{"formula": "Ni6Ge2P", "sg": "P-62m", "xc": "PBE", "density of states within about 0.2 eV of the Fermi level [states/eV per atom]": 0.226}
{"formula": "Y2GeSnO7", "sg": "Cm", "xc": "PBE", "formation energy [eV per atom]": -2.51}
{"formula": "GeMoSi3W", "sg": "Cm", "case": "biaxial ε∥ = +2%, (001) plane", "xc": "PBEsol", "density of states within about 0.2 eV of the Fermi level [states/eV per atom]": 0.139, "energy relative to the unstrained cell [meV/atom]": 16.18, "mean in-plane stress, positive in tension [GPa]": 9.120}
{"formula": "CoPW", "sg": "Pnma", "case": "ε_biax = +1% in the (001) plane, all other strains zero", "xc": "PBE", "remark": "doubtful: the average over energy may be far from the value at the Fermi level itself, and can even change the other way", "density of states within about 0.4 eV of the Fermi level [states/eV per atom]": 0.641}